Computed values

Mg2IrZn2 [C2/c] by PET-OMAD-S (machine-learned potential) (remark: without LO-TO splitting) -> highest phonon wavenumber at q = 0 (without LO–TO splitting) 345 1/cm
LiMoOsAl [F-43m], (110) surface plane, 4.3 Å thick layer by PBEsol+DMFT -> largest screened d-shell local moment in the paramagnetic phase 0.269 Bohr magnetons, largest equal-time local magnetic moment of any d shell 1.806 Bohr magnetons, QP mass enhancement 1.118